Task: estimate the HSE06 result for P substituting for the C atom at a dangling-bond site (three Si back bonds) near the interface between SiO₂ and the polar faces of 4H-SiC (0.9 Å into the 4H-SiC from interface 2, the C face, (000-1), of 4H-SiC against SiO2) (remark: one site in one model).
Answer: total spin magnetic moment (q = 0) 0.00 Bohr magnetons, d(P–Si), shortest bond of the P atom, q = 0 2.171 angstrom and IAO charge of the P atom, charge state 0 -0.29 e

Q: What does HSE06 give for Al on Ga's site with added F near the interface of amorphous SiO2 on amorphous InGaZnO4 (model 2) (6.4 Å into the amorphous InGaZnO4 from interface 1) (remark: one site in one model; the passivant doesn't stay bonded at the defect)?
A: The total spin magnetic moment (q = -1) is 0.00 Bohr magnetons.